Calculated properties

## wurtzite GaN (P63mc), interstitial Rh, charge +1, spin 1, about C3v symmetry, nucleus: Ga with 4 N at 1.84 to 2.13 Å and 1 Rh at 2.30 Å, 2.3 Å from the atom with the most spin, mean of 3 alike
r2SCAN on HSE06 geometries results
quadrupole coupling eQVzz/h of ⁶⁹Ga: -60.1 MHz
net spin on the atom (in its Voronoi cell): -0.006 electrons

## β-gallium sesquioxide, bromine dopant on an oxygen site, charge +2, spin 1/2, on the O site with 3 Ga at a mean 1.91 Å, about C1 symmetry, nucleus: Ga with 4 O at 1.80 to 1.93 Å, 1.93 Å from the atom with the most spin
DD-PBE0 on HSE06 geometries results
remark: this charge is never the stable one
quadrupole coupling eQVzz/h of ⁶⁹Ga: 31.6 MHz
net spin on the atom (in its Voronoi cell): -0.007 electrons